First-principles data

Ir incorporated on the Si sublattice in α-quartz silica (net charge -3, spin quantum number 1, approx. C1 local symmetry) was studied in PBEsol on HSE06 geometries (remark: the ground state is unsure), where its total spin population on the Ir atoms equals 1.35 electrons, its total spin population on the O atoms equals 0.62 electrons and its total spin population on the Si atoms equals 0.03 electrons.
Ir on Si's site in diamond cubic Si in Fd-3m (charge 0, spin 1/2, about C3v symmetry) was studied in HSE06, where its total spin population on the Ir atoms equals 0.25 electrons and its total spin population on the Si atoms equals 0.75 electrons.